formula  space group  system  theory  remark  formation enthalpy [eV]
CeCo12B6  R-3m, no. 166  neutral antisite boron on the cobalt sublattice (3-fold site), 38-atom supercell, referenced to the pure elements  DFT-PBEsol  -  1.07
In4Al2As5Sb  P3m1  neutral Sb interstitial, 36-atom cell, from the pure elements  DFT-PBEsol  doubtful: the cell, or its vacuum, may be too small for this result  2.14
YbCd2  P63/mmc, no. 194  neutral cadmium-site vacancy (12-fold site), supercell of 36 atoms, under ytterbium-rich conditions  DFT-r2SCAN  -  0.58
InGa2N2As  P3m1  neutral As-on-In antisite (site 1 of 2), 48-atom cell, from the pure elements  MACE-MPA-0+D3(BJ) (machine-learned potential)  -  1.98
TiW  Pmmn  neutral W vacancy (next to 8 Ti and 6 W), 32-atom cell, Ti-rich  optB88-vdW  doubtful: it includes the strain energy of another functional's geometry  4.27
AgBi3O4Br2  Amm2, no. 38  neutral bromine-site vacancy (20-fold site), 30-atom supercell, referenced to the pure elements  r²SCAN+D3(BJ)  -  3.63
Hf2GaAl3  R-3m  neutral Al-on-Hf antisite, 24-atom cell, from the pure elements  r²SCAN+SOC  -  2.03
CsRbTeSe  P3m1, no. 156  neutral tellurium self-interstitial, 36-atom supercell, referenced to the pure elements  DFT-r2SCAN  doubtful: it includes the strain energy of another functional's geometry  1.02
UOs2Si2  C2/m, no. 12  neutral silicon-site vacancy, 30-atom supercell, referenced to the pure elements  PET-OMat-S (machine-learned potential)  -  3.47
ScPd5Te  P4/mmm, no. 123  neutral carbon interstitial, 28-atom supercell, referenced to the pure elements  MACE-MPA-0 (machine-learned potential)  -  2.20
Ga2B5N6As  Cm, no. 8  neutral boron-site vacancy (site 3 of 5), 42-atom supercell, referenced to the pure elements  optB88-vdW  doubtful: it includes the strain energy of another functional's geometry  2.80
Sc12TiIn3  P4/mmm  neutral O interstitial, 32-atom cell, from the pure elements  MACE-MPA-0 (machine-learned potential)  -  -6.36
Sc2PdCu  P4/mmm, no. 123  neutral antisite scandium on the copper sublattice, 32-atom supercell, referenced to the pure elements  BEEF-vdW  doubtful: it includes the strain energy of another functional's geometry  1.75
Ra2MgMoO6  Fm-3m, no. 225  neutral oxygen-site vacancy, 30-atom supercell, referenced to the pure elements  DFT-PBEsol  -  5.38
HfNiAl5  P4/mmm, no. 123  neutral nickel self-interstitial, 28-atom supercell, referenced to the pure elements  DFT-r2SCAN  -  -0.54
YSc3C2S2  P3m1  neutral C interstitial, 32-atom cell, from the pure elements  SevenNet-0+D3(BJ) (machine-learned potential)  -  1.01
Ca2Ir4Ga3Sn  P-4m2, no. 115  neutral antisite tin on the iridium sublattice (site 2 of 3), 30-atom supercell, referenced to the pure elements  DFT-HSE06  doubtful: it includes the strain energy of another functional's geometry  1.42
PdTe4  P-1  neutral Pd vacancy, 30-atom cell, Pd-rich  rVV10  -  1.59
RaAg2SnSe4  I222, no. 23  neutral radium-site vacancy, 32-atom supercell, referenced to the pure elements  r²SCAN+SOC  doubtful: it includes the strain energy of another functional's geometry  6.19
Ti2WMoTe8  P-6m2, no. 187  neutral molybdenum-site vacancy, 48-atom supercell, referenced to the pure elements  MS-PBEl  doubtful: it includes the strain energy of another functional's geometry  3.18
RuRhPt2Al4  P4mm, no. 99  neutral aluminum-site vacancy (next to 6 Al, 4 Pt and 4 Ru), 32-atom supercell, referenced to the pure elements  AM05  doubtful: it includes the strain energy of another functional's geometry  3.33
AlPS4  C2/m, no. 12  neutral phosphorus self-interstitial, 48-atom supercell, referenced to the pure elements  SevenNet-l3i5+D3(BJ) (machine-learned potential)  -  1.79
Ca2Pt6Si3  P31m, no. 157  neutral calcium-site vacancy, 33-atom supercell, referenced to the pure elements  MACE-MPA-0 (machine-learned potential)  -  3.78
Nb3CN2  Immm, no. 71  neutral niobium-site vacancy (site 1 of 2), 30-atom supercell, referenced to the pure elements  DFT-PBEsol  -  1.86